{"compound": "TaMo3As4", "space_group": "Cmc21", "system": "+2.25% [001]/[010] shear strain", "method": "r2SCAN", "mean distance to the nearest neighbour [Å]": 2.539, "shortest distance from As to its first shell of neighbours [Å]": 2.515, "longest distance from As to its first shell of neighbours [Å]": 3.051}